Computed values

Calculations on the As_Ga-H_i associate in zincblende GaAs (charge -1, atom: As with 1 H at 1.57 Å and 4 As at 2.57 to 2.96 Å, part of the defect) with r2SCAN ΔSCF (remark: such values missed their lab check; one k-point can split like atoms by about 0.3 eV) yield an EB(As 3d) − EB(As 3d, perfect crystal) of 0.12 eV, an initial-state contribution to the As 3d core-level shift relative to the perfect crystal of 0.09 eV and a final-state contribution to the As 3d core-level shift relative to the perfect crystal of 0.03 eV.
Calculations on the As_N-Vac_N associate in hexagonal GaN (charge -1, atom: As with 4 Ga at 2.27 to 2.33 Å, part of the defect) with r2SCAN ΔSCF (remark: such values missed their lab check) yield an As 3d core-level binding energy shift relative to substitutional As on the Ga site in charge state +2 of -5.33 eV, an initial-state As 3d binding-energy shift with respect to the As_Ga defect with charge +2 of -5.29 eV and a final-state component of the As 3d CLS (vs. As_Ga with q = +2) of -0.04 eV.
Calculations on an As atom (bonded to 2 Ga at 2.42 to 2.49 Å and 2 In at 2.64 to 2.66 Å; 4.0 Å from the defect's centre; 7.8 Å into the In0.5Ga0.5As from the interface) at an As vacancy (charge +1; 7.9 Å into the In0.5Ga0.5As from the interface) in a stack of Al2O3/cation-terminated In0.5Ga0.5As(001) with r2SCAN ΔSCF on HSE06 geometries (remark: atoms' shifts narrowly missed their lab check; one small model of the interface; the alloy is an ordered stand-in) yield a ΔBE (As 3d, same atom, with defect minus without) of 0.41 eV.
Calculations on Ti on B's site in cubic BAs (F-43m) (charge +1, atom: As with 3 B at 2.03 to 2.11 Å and 1 Ti at 2.33 Å, 2.3 Å from the defect) with r2SCAN ΔSCF (remark: such values missed their lab check) yield an EB(As 3d) − EB(As 3d, perfect crystal) of -0.04 eV, an initial-state contribution to the As 3d core-level shift relative to the perfect crystal of 0.13 eV and a final-state contribution to the As 3d core-level shift relative to the perfect crystal of -0.17 eV.
Calculations on Cu on Ga's site in CuAu-I ordered InGaAs2 (P-4m2) (In and Ga in alternate (001) planes (the real alloy is mostly random), charge -2, atom: As with 1 Cu at 2.39 Å, 1 Ga at 2.44 Å and 2 In at 2.59 Å, 2.4 Å from the defect) with HSE06 ΔSCF on r2SCAN geometries (remark: such values missed their lab check; one k-point can split like atoms by about 0.3 eV) yield an EB(As 3d) − EB(As 3d, perfect crystal) of -0.85 eV.
With PBEsol ΔSCF on r2SCAN geometries, we obtain for the Al_Ge-As_Ge associate in diamond-cubic Ge (Fd-3m, #227) (at the measured lattice, charge 0, atom: As with 1 Al at 2.48 Å and 3 Ge at 2.48 Å, part of the defect) (remark: such values missed their lab check; one k-point can split like atoms by about 0.3 eV; less sure, as charge may have moved towards the hole) an As 3d core-level binding energy shift relative to substitutional As on the Ge site in charge state +1 of -0.44 eV.
Calculations on the As_Si-Vac_Si associate in alpha-quartz SiO2 (P3_221, #154) (charge -3, atom: As with 4 O at 1.61 to 1.75 Å, part of the defect) with PBEsol ΔSCF on r2SCAN geometries (remark: such values missed their lab check; an unsure alignment; less sure, as charge may have moved towards the hole) yield an As 3d core-level binding energy shift relative to substitutional As on the Si site in charge state +1 of -4.25 eV.
With HSE06 ΔSCF on r2SCAN geometries, we obtain for the As_Ge-Vac_O associate in rutile GeO2 (P4_2/mnm, #136) (charge +1, atom: As with 5 O at 1.90 to 2.03 Å, part of the defect) (remark: such values missed their lab check) an As 3d core-level binding energy shift relative to substitutional As on the Ge site in charge state +1 of -1.42 eV.
With HSE06 ΔSCF on r2SCAN geometries, we obtain for the point defect Ge_Al in zincblende AlAs (charge +1, atom: As with 1 Ge at 2.46 Å and 3 Al at 2.49 Å, 2.5 Å from the defect) (remark: such values missed their lab check) an EB(As 3d) − EB(As 3d, perfect crystal) of 0.74 eV.
With PBEsol ΔSCF on r2SCAN geometries, we obtain for As on Si's site next to interstitial C in diamond cubic Si (Fd-3m) (charge +1, atom: As with 4 Si at 2.39 to 2.42 Å, part of the defect) (remark: such values missed their lab check; one k-point can split like atoms by about 0.3 eV) an As 3d core-level binding energy shift relative to substitutional As on the Si site in charge state +1 of -0.25 eV.